We ran r2SCAN meta-GGA on Ti2WRu4Co [C2/m] and found that its volume per atom is 14.0 Å3/atom. When WRuCoAl [Pmmm, no. 47] is calculated with DFT-LDA, the calculated band gap Eg is 0.00 eV. We ran r2SCAN+rVV10 on Ni2AuAgSn4 [P2/m, no. 10] and found that its density of states within about 0.2 eV of the Fermi energy is 0.414 states/eV per atom. We ran DFT (PBEsol) on La5Y3Sb8 [R-3m, no. 166] and found that its formation energy per atom is -1.22 eV per atom. We ran EAM (force field) on TaCo6Ag5 [Cmmm] (remark: doubtful: it relaxed to a cell whose proportions differ from the given one's by over 8%) and found that its volume per atom is 14.3 Å3/atom. We ran MACE-MPA-0 (machine-learned potential) on Sc2SiO5 [Pnma, no. 62] and found that its bulk modulus is 123 GPa. We ran PBEsol+DMFT on MnCo2Ge [Fm-3m, no. 225] (-1% (111) biaxial strain) and found that its long-time d-shell moment in the paramagnet (maximum over sites) is 3.341 μB and its maximum instantaneous local moment of a d shell is 3.532 μB. We ran r2SCAN meta-GGA on LaSnO2Br [Fmm2, no. 42] and found that its volume per atom is 19.9 Å3/atom. When PdPt4 [C2/m, no. 12] is calculated with DFT (PBEsol), the density of states within about 0.2 eV of the Fermi energy is 1.832 states/eV per atom. We ran MACE-MPA-0 (machine-learned potential) on MoPt3 [R-3m] and found that its C44 is 65.01 GPa, its Poisson's ratio from the Hill-averaged bulk and shear moduli is 0.361, its longitudinal wave speed cL in a polycrystal is 4.475 km/s, its polycrystalline transverse sound velocity is 2.085 km/s and its Debye temperature (elastic) is 279.9 K. When Sc6WO12 [R-3, no. 148] is calculated with G0W0+BSE, the exciton binding energy (lowest direct state) is 1.245 eV, the lowest optically allowed excitonic transition energy is 4.711 eV and the refractive index n at 589 nm with electron-hole interaction is 2.157. We ran r2SCAN meta-GGA on Ga2B3N3P2 [I-4m2, no. 119] and found that its volume per atom is 10.3 Å3/atom.